## orthorhombic Pb₄S₃Se (space group Pmmm), tellurium-for-selenium substitution (TeSe), sublattice concentration 1/4
r2SCAN+rVV10 results
remark: doubtful: it includes the strain energy of another functional's geometry
substitutional energy: 0.70 eV

## rhombohedral Hg₂Zn₅S₆Te (space group R3m), neutral vacancy on the zinc sublattice (VZn) (site 5 of 5), relative to the pure elements, supercell of 42 atoms
r2SCAN results
remark: doubtful
defect formation enthalpy ΔH_f: 1.95 eV

## (100) perovskite SrHfS₃ surface, 14.1 Å thick film
HSE06 results
EA: 4.08 eV

## monoclinic Mo₃Cu₄Al₄ (space group Cm)
HSE06 results
electronic DOS in a window of about ±0.4 eV centered on the Fermi energy: 0.304 states/eV per atom

## (110) zircon-type PrCrO₄ surface, 5.1 Å thick film
r2SCAN results
total magnetic moment per atom: 0.50 Bohr magnetons per atom

## tetragonal Rh₃NiGa₂ (space group P4/mmm)
PET-OMat-S (machine-learned potential) results
G_VRH: 68.78 GPa
isotropic Young's modulus in the Voigt–Reuss–Hill (VRH) scheme: 184.1 GPa
elastic stiffness coefficient c11: 243.6 GPa
elastic stiffness coefficient c12: 163.2 GPa
elastic stiffness coefficient c13: 159.4 GPa
elastic stiffness coefficient c33: 260.6 GPa

## A15 Mo₃Si (space group Pm-3n), nickel-for-silicon substitution (NiSi), sublattice concentration 1/8
OFR2 results
electronic DOS in a window of about ±0.4 eV centered on the Fermi energy: 0.498 states/eV per atom

## tetragonal zircon BiVO4 (space group I41/amd), Y substituting for Bi, 1 in 6
HSE06 results
remark: doubtful: it includes the strain energy of another functional's geometry
substitutional energy: -7.05 eV

## Hf2TiRu4Al (space group Pmmm)
LDA results
remark: doubtful: it includes the strain energy of another functional's geometry
mixing energy relative to Hf₃Ru₄Al and Ti₃Ru₄Al in the Pmmm structure: 16.17 meV/atom

## merenskyite (PdTe₂), aluminum-for-palladium substitution (AlPd), sublattice concentration 1/9
AM05 results
remark: doubtful: it includes the strain energy of another functional's geometry
substitutional energy: 0.44 eV

## tetragonal Ta₂NbGa₂ (space group P4/mbm)
LDA results
electronic DOS in a window of about ±0.2 eV centered on the Fermi energy: 0.355 states/eV per atom

## La₃CuO₆, (110) slab, thickness: approx. 10 Å, indexing: ordered cell
LDA results
calculated electronic band gap: 0.67 eV

## (001) orthorhombic BaAg₂HfSe₄ surface (space group I222), 12.8 Å thick film
SCAN results
EA: 3.75 eV

## tetragonal ScPd₇Ge₂ (space group I4/mmm)
r2SCAN+SOC results
electronic DOS in a window of about ±0.2 eV centered on the Fermi energy: 0.317 states/eV per atom

## CsAgO (space group I4/mmm), Ni substituting for Ag, 1 in 12
PBEsol results
substitutional energy: -0.11 eV

## monoclinic ScBi₃O₆ (space group P2₁/c)
PBEsol results
lowest optical phonon frequency at Γ (imaginary shown as negative): 37.52 1/cm

## (010) orthorhombic Fe₃B surface (space group Pnma), 16.3 Å thick film
r2SCAN results
electronic DOS in a window of about ±0.2 eV centered on the Fermi energy: 0.496 states/eV per atom
spin polarization near the Fermi level: -39.60 %
max. atomic spin moment m_s: 2.824 μB

## monoclinic Sc₄Cu₃AuGa₄ (space group Pm)
TM results
remark: doubtful: it includes the strain energy of another functional's geometry
mixing energy relative to ScCuGa and ScAuGa in the Pnma structure: 5.791 meV/atom

## (100) triclinic TaW surface (space group P-1), 10.5 Å thick film
r2SCAN results
surface energy per unit area: 3.38 J/m²

## rhombohedral Hg₂SeTe (space group R3m), silver-for-mercury substitution (AgHg) (next to 4 Te), sublattice concentration 1/16
r2SCAN results
calculated occupied-unoccupied gap: 0.000 eV

## (110) monoclinic Cs₂TaF₂Br₄ surface (space group C2/m), 6.1 Å thick film
PBEsol results
surface energy per unit area: 0.06 J/m²

## rhombohedral Nb₂Ni₃Si (space group R-3m), neutral antisite silicon on the nickel sublattice (SiNi), relative to the pure elements, supercell of 24 atoms
r2SCAN results
defect formation enthalpy ΔH_f: -1.34 eV

## (010) orthorhombic SrAu₂SnSe₄ surface (space group I222), 11.8 Å thick film
HSE06 results
calculated electronic band gap: 1.49 eV

## 2H AlCu₃ martensite
LDA results
electronic DOS in a window of about ±0.4 eV centered on the Fermi energy: 0.286 states/eV per atom